{"compound": "Ta-Ru compound Ta₇Ru", "space_group": "I4/mmm, #139", "method": "LDA (VWN)", "computed E_g [eV]": 0.00}